Within DFT (r2SCAN), TaAl$_{5}$ (P6$_{3}$22) is found to have a mean atomic volume of 15.9 Å^3/atom.